ωB97X-D3(BJ) predicts that the gas-phase silylation Rh(Me-amd)(CO)2 + SiH4 → Rh(SiH3)(CO)2 + HMe-amd (HMe-amd: N,N'-dimethylacetamidine, Me-amd: N,N'-dimethylacetamidinate) has a reaction entropy at 298 K and 1 bar of 55.8 J/(mol K) and a zero-point contribution to the reaction enthalpy of 8.8 kJ/mol. ωB97X-D3(BJ) gives the gas-phase ligand exchange Rh(C2H4)2(acac) + SiH3N(CH3)2 → Rh(N(CH3)2)(C2H4)2 + SiH3OC(CH3)(CHC(CH3)(O)) (acac: acetylacetonate) a reaction entropy at 298 K and 1 bar of 19.1 J/(mol K) and a zero-point contribution to the reaction enthalpy of -3.7 kJ/mol. ωB97X-D3(BJ) predicts that the gas-phase reaction Co(tmeda)Cl2 + SiH(CH3)3 → CoH(tmeda)Cl + SiCl(CH3)3 (tmeda: tetramethylethylenediamine) has a reaction entropy at 298 K and 1 bar of 9.8 J/(mol K) and a zero-point contribution to the reaction enthalpy of -5.9 kJ/mol. ωB97X-D3(BJ) predicts that the protonolysis reaction Mo(OH)3Cl2(g) + H2O(g) → Mo(OH)4Cl(g) + HCl(g) has a reaction entropy at 298 K and 1 bar of -8.3 J/(mol K) and a zero-point contribution to the reaction enthalpy of -5.2 kJ/mol. ωB97X-D3(BJ) gives the abstraction MoO2F2(g) + SiCl3(g) → MoO2F(g) + SiCl3F(g) a reaction entropy at 298 K and 1 bar of 5.9 J/(mol K) and a zero-point contribution to the reaction enthalpy of 0.6 kJ/mol. ωB97X-D3(BJ) gives the protonolysis reaction TiCl4(g) + HBr(g) → TiBrCl3(g) + HCl(g) a reaction entropy at 298 K and 1 bar of 9.6 J/(mol K) and a zero-point contribution to the reaction enthalpy of 0.8 kJ/mol. ωB97X-D3(BJ) gives the gas-phase protolysis ScCp2Cl + HI → ScCpClI + CpH a reaction entropy at 298 K and 1 bar of 39.1 J/(mol K) and a zero-point contribution to the reaction enthalpy of 9.4 kJ/mol. ωB97X-D3(BJ) predicts that the gas-phase protolysis MoO2(acac)2 + HCOOH → MoO2(HCOO)(acac) + Hacac (Hacac: acetylacetone (enol), acac: acetylacetonate) has a reaction entropy at 298 K and 1 bar of 27.4 J/(mol K) and a zero-point contribution to the reaction enthalpy of 0.5 kJ/mol. ωB97X-D3(BJ) gives the gas-phase protonolysis Si(CH3)3(N(CH3)2) + PH3 → CH3N(CH3)Si(CH3)2PH2 + CH4 a reaction entropy at 298 K and 1 bar of -14.2 J/(mol K) and a zero-point contribution to the reaction enthalpy of 5.9 kJ/mol. ωB97X-D3(BJ) predicts that the gas-phase protolysis ScCp2Cl + CH3OH → Sc(CH3O)CpCl + CpH has a reaction entropy at 298 K and 1 bar of 22.4 J/(mol K) and a zero-point contribution to the reaction enthalpy of -4.8 kJ/mol. ωB97X-D3(BJ) gives the protonolysis reaction Ta(NH2)3I2(g) + NH3(g) → Ta(NH2)4I(g) + HI(g) a reaction entropy at 298 K and 1 bar of 0.0 J/(mol K) and a zero-point contribution to the reaction enthalpy of -8.7 kJ/mol. ωB97X-D3(BJ) gives the Zn(CH2)(CH3) + HCl abstraction channel of the gas-phase Cl + Zn(CH3)2 reaction a reaction entropy at 298 K and 1 bar of 29.3 J/(mol K) and a zero-point contribution to the reaction enthalpy of -16.6 kJ/mol.